Compound & Symmetry & Case & Functional & Result \\
\hline
MnFeCo$_{2}$Ni$_{6}$ & Pm & - & PBEsol & density of states within about 0.4 eV of the Fermi level 1.327 states/eV per atom; spin polarisation near the Fermi level -30.98 %; highest zone-centre vibration of the computed cell 306.7 cm⁻¹; largest spin moment on one atom 2.073 μB; energy of mixing from FeCoNi3 and MnCoNi3 in the R3m structure 10.84 meV/atom \\
BaSr$_{2}$Cu & P4mm & - & r²SCAN & computed band gap 0.00 eV \\
orthorhombic Bi$_{2}$SiO$_{5}$ & Cmc2$_{1}$ & -1.5% biaxial strain in the (100) plane, other dimensions held & HISS & computed smallest direct gap 4.773 eV \\
WPd$_{2}$ & Immm & +3% biaxial strain in the (001) plane, other dimensions held & PBEsol & lowest optical phonon at the zone centre (negative if imaginary) 100.8 cm⁻¹ \\